reaction MoH2(Cp)* → MoH2* + (Cp)* on Mo(110); r2SCAN+rVV10//rev-vdW-DF2 (remark: this method puts whole depositions too far uphill); Δ_rE for separately adsorbed species: 0.08 eV
InGaZnO4 (amorphous), Ga atom (bonded to 4 O at 1.84 to 1.92 Å), defect-free, melt-quenched sample 8; HSE06 on r2SCAN geometries (remark: such values missed their lab check; a learned potential made the glass); C_Q(⁷¹Ga): 21.0 MHz
fcc Cu(111) / 7 atomic planes of Ta-terminated WC-type TaN(0001) / fcc Cu(111) junction, bottom/middle/top, surface cell ratio 4:3:4, ε_max = 0.4%, in-plane rotation of close-packed rows between adjacent crystals 30° (lower interface), 30° (upper interface), twin-related leads; r2SCAN + Landauer transport (remark: this method missed its lab check on sharp joins of pure metals; an idealized interface; tunneling, so only an order of magnitude); Sharvin-corrected specific resistance: 188 fΩ m²; mean electron reflection probability: 99.5 %; G/A (Landauer): 0.005300 ×10¹⁵ S/m²
a shorted capacitor of tetragonal (P4mm) BaTiO3 (001) between Ni-ended NiAl(001) electrodes, 16 cation planes thick, ending in TiO2 below and BaO above, CsCl-type NiAl strained to fit the film, abrupt single-domain model, polarized toward the top interface, reached by spontaneous reversal from the opposite polarity, planes counted from the interface that the polarization points away from; r2SCAN+rVV10 (remark: not checked against measurements); average atoms-in-molecules (AIM) charge per cation in cation layer 13: 2.29 e; average atoms-in-molecules (AIM) charge per cation in cation layer 14: 1.56 e; average atoms-in-molecules (AIM) charge per cation in cation layer 15: 2.27 e; average atoms-in-molecules (AIM) charge per cation in cation layer 16: 1.48 e
phosphosilicate glass (PSG) with P:Si = 1:8 (Si32P4O74 model), one Ne atom, min.-energy site, 1 cell, d(center–nearest atom) = 3.08 Å in pristine glass, min. contact d(Ne···O) = 3.09 Å; r2SCAN+rVV10 (remark: not checked against measurements; the glass is a bond-switching model); incorporation energy relative to the isolated gas species (negative if bound): -0.15 eV; zero-point energy correction to the solution energy: 0.01 eV
elemental silicon in No. 227, recoiling Si atom, 4-fold coordinated by Si, 144 atoms in the cell, 0 K, knock-on direction ≈3° from [311] and 32° from an outward bond vector, Si atom 2.0 Å ahead and 1.2 Å off that line; r2SCAN molecular dynamics; peak kinetic energy of the most energetic secondary recoil for a primary recoil of 20.6 eV: 5.6 eV; peak kinetic energy of the most energetic secondary recoil for a primary recoil of 22.6 eV: 6.0 eV; peak kinetic energy of the most energetic secondary recoil for a primary recoil of 24.8 eV: 6.4 eV
La-substituted wurtzite AlN (8.33% cation-site substitution), single-domain (0001) epitaxial film, -3% biaxial strain, alloy modeled by one Al44La4N48 SQS; DFT (r2SCAN) (remark: the same calculation in r2SCAN+rVV10 missed its lab check); piezoelectric modulus d33,f of a laterally clamped film along the surface normal: 2.44 pm/V
isolated neutral Ru–Pb atom pair, lowest-energy electronic state found; scalar-relativistic r2SCAN; relative energy E_rel of the second-lowest vs. the lowest electronic configuration found at 0.4 Å: 0.02 eV; relative energy E_rel of the second-lowest vs. the lowest electronic configuration found at 0.45 Å: 0.40 eV; relative energy E_rel of the second-lowest vs. the lowest electronic configuration found at 0.5 Å: 0.78 eV; relative energy E_rel of the second-lowest vs. the lowest electronic configuration found at 1 Å: 0.08 eV; relative energy E_rel of the second-lowest vs. the lowest electronic configuration found at 1.1 Å: 0.59 eV; relative energy E_rel of the second-lowest vs. the lowest electronic configuration found at 1.2 Å: 0.36 eV
gas-phase reaction InCl2(OEt) → InHCl2 + MeCHO; transition-state theory on ωB97M(2)//PBE0-D3(BJ) (remark: not checked against measurements); log10(k∞/s⁻¹) at 200 °C: -0.5; log10(k∞/s⁻¹) at 300 °C: 1.9; log10(k∞/s⁻¹) at 400 °C: 3.6
Ru substituting for Cu at the (101)[010] symmetric tilt grain boundary in θ-CuAl2, 1.08 solute atoms per nm²; LAK + Landauer transport (remark: the same calculation in r2SCAN missed its lab check on pure metals' clean boundaries; a lower structure of the clean boundary exists; may not be converged); impurity-induced excess boundary resistance (resistance × area): 0.103 fΩ m²; Sharvin-corrected specific resistance: 0.780 fΩ m²; mean electron reflection probability: 42.7 %; G/A (Landauer): 0.5480 ×10¹⁵ S/m²
a-Ta2O5 with a surface OH coverage of 4.7 per nm², reaction O-H* + HfCp(OMe)3 → O-Hf(OMe)3* + CpH (HfCp(OMe)3 = (cyclopentadienyl)trimethoxohafnium), cell footprint 1.27 nm²; ωB97M-V//r2SCAN+rVV10 (remark: r2SCAN+rVV10 missed its lab check on barriers; includes a rearrangement of the surface; one patch of a glass that a learned potential made; the slab has a lower form); activation barrier relative to the adsorbed state: 1.34 eV
gas-phase reaction TeMe(NHMe) → TeMe + NHMe; a collision-limit estimate on ωB97M-V//PBE0-D3(BJ) (remark: not checked against measurements; spin-orbit coupling is treated only roughly); log10(k∞,max/s⁻¹) at 200 °C: -2.6; log10(k∞,max/s⁻¹) at 300 °C: 1.0; log10(k∞,max/s⁻¹) at 400 °C: 3.6
threefold-coordinated Si atom with one dangling bond and three Si neighbours, near the interface between HfO2 and Si(001), 0.7 Å into the Si from interface 2, the lower (001) face of Si against HfO2, total charge 0, reaction: Si• + HCl → Si-Cl + H; r2SCAN+rVV10 (remark: one path at one site in one model; the released atom ends up bonded, not free; the products have a lower arrangement; not checked against measurements); E_TS − E_FS: 1.08 eV; reaction energy: -1.04 eV
C2H4 on am-Al2O3 with a surface OH concentration of 7.2×10¹⁴ cm⁻², molecularly adsorbed at 0.90 per nm²; ωB97M-V//r2SCAN+rVV10 (remark: not checked against measurements; one small patch, and a learned potential made the glass; the surface is metastable, as it has a lower form); E_slab+ads − E_slab − E_ads,free: -0.49 eV
a free-standing (010) film of 6 cation layers cut from monoclinic (P21/c) HfO2, with 2 × (O replaced by 2 F) on each face per 26 Å² cell; r2SCAN+rVV10 (remark: not checked against measurements); surface energy γ (mean of both faces, relative to the crystal and free HF and H2O at 0 K): -1.05 J m⁻²; formation energy relative to bulk monoclinic P21/c and gas-phase HF and H2O at 0 K: -288.9 meV per cation; E_sub per substitution of 2 F for one O on the pristine slab, using HF and producing H2O (negative when energetically favoured): -2.343 eV; absolute value of the vacuum-level discontinuity across the film: 0.00 eV; ionisation potential shift relative to the clean slab (measured from the bulk valence band maximum, averaged over the two faces): 0.82 eV
thermal ALD of RuSi on Ru/Si-terminated CsCl-type RuSi(110) from Ru(EtCp)2, then SiHCl3, then H2, doses: 10 Pa for 2 s then 100 Pa for 10 s then 100 Pa for 10 s, with 5 s purges; a mean-field microkinetic model on optB88-vdW//rev-vdW-DF2 (worse than guessing on published processes) (remark: this model missed its lab check; growth from the precursor alone may be false; the model has no sink for the precursor's carbon, so any that stays limits growth; some by-products' volatility is assumed; self-limited growth, off the film's composition, with solid C favoured); net Ru growth per cycle at 400 °C: 0.66 atoms/nm²; net Si growth per cycle at 400 °C: 0.21 atoms/nm²
bare (0001)-oriented cobalt surface, intact adsorbed pyrrole, θ = 1.19 nm⁻²; r2SCAN on r2SCAN+rVV10 geometries; work function after adsorption: 3.47 eV
the reaction CH2OH* → CHOH* + H* on Sc/Si-terminated ScSi(010) (axes c < a < b); optB88-vdW//rev-vdW-DF2 (remark: not checked against measurements); Δ_rE for separately adsorbed species: 0.70 eV
HfO2 (monoclinic, (001) orientation) on SiO2 (amorphous), O atom (bonded to 1 H at 0.97 Å and 2 Hf at 2.19 Å; bonded to the added H; 0.7 Å into the monoclinic HfO2 from the interface) at an O vacancy with added 2 H (charge +4; 1.6 Å into the monoclinic HfO2 from the interface) in a stack; hybrid DFT (HSE06) (remark: one small model of the interface; the passivant doesn't stay bonded at the defect); IAO-derived net atomic charge q(O) in the ground state: -0.79 e
gaseous B(GeH3)Cl2, name: dichloro(germyl)borane; ωB97M-V//ωB97X-D3(BJ); hole-orbital RMS radius (vertical ionisation): 2.0 Å
zinc blende carborundum, Ag-for-C substitution; hybrid DFT (HSE06); closest silver–silicon distance, charge state +3: 2.33 Å; Ag dopant offset from the lattice site at q = +3: 0.02 Å; closest silver–silicon distance, charge state +2: 2.31 Å; Ag dopant offset from the lattice site at q = +2: 0.40 Å; closest silver–silicon distance, charge state +1: 2.31 Å; Ag dopant offset from the lattice site at q = +1: 0.47 Å
Rh2Si(101) slab in No. 62, outer planes as cut: Rh/Rh/Si/Si at depths of 0.0/0.2/0.5/1.5 Å, axes: 5.5 × 3.9 × 7.4 Å; optB88-vdW//rev-vdW-DF2 (remark: not checked against measurements); surface energy γ: 2.36 J m⁻²
a-In-Ga-O (cation ratio In:Ga = 1:1), O atom (bonded to 2 In and 1 Ga; to 2 In and 2 Ga without the defect; 2.44 Å from the defect) at interstitial H (charge -1; as H on metal; nearest metals Ga at 1.5 Å, In at 1.9 Å, In at 3.1 Å, Ga at 3.2 Å and Ga at 3.2 Å); DFT (r2SCAN) (remark: not checked against measurements; a learned potential made the glass; usually not the lowest form at this charge; without the cell's charged background, about 0.2 eV higher per unit of positive charge; with the core hole its sign may differ); initial-state contribution to the O 1s binding energy shift from the average over O atoms in the defect-free film: -0.40 eV; O 1s BE shift (initial state only, same atom, defective minus pristine): -0.51 eV
bare CoSi2(111) slab whose topmost trilayer is Si–Co–Si, Co atom (bonded to 3 C and N, and to Si of the surface) of intact adsorbed Co(CO)3(NO), θ = 0.91 nm⁻²; r2SCAN ΔSCF on r2SCAN+rVV10 geometries (remark: its lab check passed, but had no case like this; at best metastable, as a reacted form is lower; less sure for a transition metal in a compound); Co 2p3/2 core-level shift with respect to the substrate line: 1.30 eV; initial-state contribution to the substrate-referenced cobalt 2p3/2 binding-energy shift: 1.27 eV; ΔBE_final(Co 2p3/2) vs. substrate peak: 0.03 eV
antipolar o-HfO2 (Pbca) with 3.12% of cation sites occupied by Al and 3.12% by Ta, relaxed lattice parameters and positions (zero stress), one Hf30AlTaO64 SQS, no configurational averaging; DFT (LDA) (remark: not checked against measurements); energy relative to the polar orthorhombic Pca2_1 phase: -15.1 meV per formula unit
a-In–Ga–Zn–O with cation ratio In:Ga:Zn = 1:1:2, In atom (bonded to 6 O; 3.55 Å from the defect) at an O vacancy holding two H (charge +2; as one H on metal and a hydroxyl; the missing O was bonded to 2 In and 2 Zn; nearest metals In at 2.0 Å, Zn at 2.5 Å, In at 2.8 Å, Zn at 3.1 Å and Zn at 3.5 Å); LAK on r2SCAN geometries (remark: such values missed their lab check, which had only other elements; a learned potential made the glass); nuclear quadrupole interaction constant C_Q(¹¹⁵In): -177 MHz
SnH(NH2)⁺ + NH2⁻ channel in the electron-impact ion-pair dissociation of gas-phase SnH(NH2)2; B2GP-PLYP-D3(BJ)//ωB97X-D3(BJ) (remark: not checked against measurements); 0 K thermochemical threshold energy: 9.36 eV
short-circuited capacitor of tetragonal P4mm PbTiO3(001) with Co-terminated CoAl(001) electrodes, film: 17 cation layers, termination: TiO2, electrodes: CoAl (CsCl prototype) strained to the film, model: abrupt single-domain; r2SCAN+rVV10 (remark: not checked against measurements; carriers spilled into the film in r2SCAN+rVV10, so barriers and fields reflect a pinned band edge, not the interface); out-of-plane polarisation P_⊥ (film-centre structure, zero field): 74.3 μC cm⁻²; electric displacement field at the center of the film: 72.0 μC cm⁻²
gaseous MoO2(Me-amd)2, Me-amd: N,N'-dimethylacetamidinato; PBE0-D3(BJ); dipole moment μ: 6.18 D; energy of the highest occupied molecular orbital: -6.14 eV; calculated HOMO-LUMO separation: 4.74 eV; zero-point vibrational energy: 707.3 kJ mol⁻¹; standard absolute molar entropy, 298 K: 611 J/(mol K); harmonic wavenumber of the strongest infrared band: 1691 cm^-1
atomic H adsorbed on fluorinated monoclinic ZrO2(001), with 7.5 bridging F per nm², θ = 0.93 nm⁻²; rev-vdW-DF2//r2SCAN+rVV10 (remark: not checked against measurements); E_slab+ads − E_slab − E_ads,free: -1.27 eV; ΔE_ads relative to ½ H2(g): 1.16 eV
iridium in No. 225, jump of one solute Ga atom into a neighboring Ir vacancy, migration path of 2.72 Å, initial-to-final site vector (0, 0.5, 0.5) in crystal coordinates; DFT (PBEsol) (remark: not checked against measurements); energy barrier E_b: 0.40 eV
gaseous BeCl, name: beryllium monochloride; r2SCAN-D4//ωB97X-D3(BJ) (remark: not checked against measurements); vertical IP: 8.85 eV; first adiabatic ionization energy: 8.77 eV; VEA: 0.85 eV; adiabatic electron affinity (EA_a): 0.95 eV; VDE (anion): 1.07 eV